rhombohedral AuSbAs$_2$ (#160)
functional: r2SCAN meta-GGA
4s-projected electron count per As site in the occupied bands: 1.8
centroid of the occupied As 4s PDOS (E$_F$ = 0): -10.86 eV
4p-projected electron count per As site in the occupied bands: 3.3
centroid of the occupied As 4p PDOS (E$_F$ = 0): -3.65 eV